DFT results

- wurtzite AlSb [P6_3mc, #186]: PBEsol0 calculated E_g 2.1 eV; vs measured: AlSb (phase not stated): band gap = 1.6 eV (indirect, conduction minimum at X)